First-principles data

Zr2TeSe (Pmc21)
functional: HSE06
density of states within about 0.4 eV of the Fermi energy: 0.315 states/eV per atom
shear modulus (VRH average): 52.58 GPa
isotropic Young's modulus in the Voigt–Reuss–Hill (VRH) scheme: 133.8 GPa
highest zone-center phonon frequency of the computed cell: 239.8 cm⁻¹
polycrystalline Poisson's ratio ν (Hill average): 0.273
vL (polycrystal): 4.835 km s⁻¹

chalcopyrite-type CuPN₂, Sc replacing Cu, 1 of 8 replaced
functional: PBEsol+SOC
remark: doubtful: the moment doesn't fit the electron count, so bands are partly filled on this k-mesh
total spin moment per cell: 0.933 μB
largest single-site spin moment (m_max): 0.367 μB
largest single-atom μ_orb (magnitude): 0.003 μB

ScZrF6 (Fm-3m), Nb substituting for Zr, 1 in 4
functional: PBEsol
ΔE_sub: 3.22 eV

Nb8Cu3NiAl12 (R-3m)
functional: SOGGA
density of states within about 0.4 eV of the Fermi energy: 0.454 states/eV per atom

ordered Ba₀.₂₅Sr₀.₇₅O (Pm3̄m), S replacing O (next to 6 Sr), 1 of 16 replaced
functional: HSE06
remark: doubtful: it includes the strain energy of another functional's geometry
ΔE_sub: 1.54 eV

ordered NbW₀.₈Mo₀.₂ (P4/mmm)
functional: PBEsol
formation enthalpy: -0.06 eV/atom

Ti₃TaIn₂C₂ (P3m1), Nb replacing Ta, 1 of 4 replaced
functional: HSE06
density of states within about 0.4 eV of the Fermi energy: 0.266 states/eV per atom

VSiTe (P4/nmm), sheet, 1 layer
functional: HSE06+D3(BJ)
density of states within about 0.2 eV of the Fermi energy: 0.387 states/eV per atom